Calculated properties

Ge4Se3S [Pmn21] / r2SCANh (remark: the crystal is unstable) / ΔE for loss of solid elemental Se 0.18 eV per Se atom